DFT results

Zn9Au2Ca (I4_1/amd, no. 141) by DFT (r2SCAN) -> unscreened Drude plasma frequency ħω_p 4.28 eV, minimum Drude plasma frequency over polarization directions 3.56 eV, ħω of the lowest plasmon 11.10 eV, −ε_1/ε_2 at 633 nm 0.58, fraction of incident sunlight absorbed by an opaque specimen 29 %, daylight transmittance of a 10 nm film 17 %
Co2RhIr (I-4m2) by DFT (r2SCAN) -> unscreened Drude plasma frequency ħω_p 5.04 eV, −ε_1/ε_2 at 633 nm 0.12, fraction of incident sunlight absorbed by an opaque specimen 29 %, daylight transmittance of a 10 nm film 8 %, width of the energy range where the principal components of Re ε differ in sign 0.00 eV, average interband contribution to Im(ε) in the 800–2500 nm range 65
CuNi3 (Pmm2, no. 25) by DFT (r2SCAN) -> unscreened Drude plasma frequency ħω_p 6.15 eV, minimum Drude plasma frequency over polarization directions 5.82 eV, −ε_1/ε_2 at 633 nm 0.74, fraction of incident sunlight absorbed by an opaque specimen 28 %, daylight transmittance of a 10 nm film 23 %, width of the energy range where the principal components of Re ε differ in sign 0.00 eV
AlCrY2C (P4/mmm, no. 123) by DFT (r2SCAN) -> unscreened Drude plasma frequency ħω_p 2.37 eV, minimum Drude plasma frequency over polarization directions 1.99 eV, ħω of the lowest plasmon 14.11 eV, fraction of incident sunlight absorbed by an opaque specimen 51 %, daylight transmittance of a 10 nm film 26 %, width of the energy range where the principal components of Re ε differ in sign 0.00 eV
CuPt2 (Cmcm, no. 63) by DFT (r2SCAN) -> unscreened Drude plasma frequency ħω_p 4.88 eV, minimum Drude plasma frequency over polarization directions 3.87 eV, −ε_1/ε_2 at 633 nm 0.74, fraction of incident sunlight absorbed by an opaque specimen 28 %, daylight transmittance of a 10 nm film 17 %, width of the energy range where the principal components of Re ε differ in sign 0.00 eV
Y6PSe3S2 (C2/m, no. 12) by DFT (r2SCAN) -> unscreened Drude plasma frequency ħω_p 3.82 eV, minimum Drude plasma frequency over polarization directions 2.94 eV, ħω of the lowest plasmon 2.49 eV, energy width of the transparent range above the plasmon 0.00 eV, −ε_1/ε_2 at 633 nm 1.1, fraction of incident sunlight absorbed by an opaque specimen 42 %
RhTaZr2 (P4/mmm, no. 123) by DFT (r2SCAN) -> unscreened Drude plasma frequency ħω_p 4.75 eV, minimum Drude plasma frequency over polarization directions 3.36 eV, ħω of the lowest plasmon 12.88 eV, −ε_1/ε_2 at 633 nm 0.28, fraction of incident sunlight absorbed by an opaque specimen 36 %, daylight transmittance of a 10 nm film 25 %
ScY6Te8 (Fm-3m, no. 225) by r2SCAN+rVV10 -> unscreened Drude plasma frequency ħω_p 3.86 eV, ħω of the lowest plasmon 15.92 eV, fraction of incident sunlight absorbed by an opaque specimen 58 %, daylight transmittance of a 10 nm film 76 %, average interband contribution to Im(ε) in the 800–2500 nm range 4.3
IrMn4Ta (F-43m, no. 216) by DFT (r2SCAN) -> unscreened Drude plasma frequency ħω_p 2.07 eV, ħω of the lowest plasmon 17.18 eV, fraction of incident sunlight absorbed by an opaque specimen 40 %, daylight transmittance of a 10 nm film 14 %, average interband contribution to Im(ε) in the 800–2500 nm range 42
IrCo3Sc2 (R-3m, no. 166) by DFT (r2SCAN) -> unscreened Drude plasma frequency ħω_p 3.59 eV, minimum Drude plasma frequency over polarization directions 3.48 eV, ħω of the lowest plasmon 10.49 eV, −ε_1/ε_2 at 633 nm 0.09, fraction of incident sunlight absorbed by an opaque specimen 38 %, daylight transmittance of a 10 nm film 18 %
AlNi8La3 (R3m, no. 160) by DFT (r2SCAN) -> unscreened Drude plasma frequency ħω_p 2.28 eV, minimum Drude plasma frequency over polarization directions 1.72 eV, ħω of the lowest plasmon 13.10 eV, fraction of incident sunlight absorbed by an opaque specimen 41 %, daylight transmittance of a 10 nm film 20 %, width of the energy range where the principal components of Re ε differ in sign 0.00 eV
Mn4Co3Ni (I4/mmm) by DFT (r2SCAN) -> unscreened Drude plasma frequency ħω_p 4.20 eV, minimum Drude plasma frequency over polarization directions 4.08 eV, ħω of the lowest plasmon 7.86 eV, fraction of incident sunlight absorbed by an opaque specimen 45 %, daylight transmittance of a 10 nm film 22 %, width of the energy range where the principal components of Re ε differ in sign 0.00 eV